Computed values

Crystal; Space group; Method; Magnetic moment [μB/atom]
RhBiSe; #198; r2SCAN+rVV10; 0.00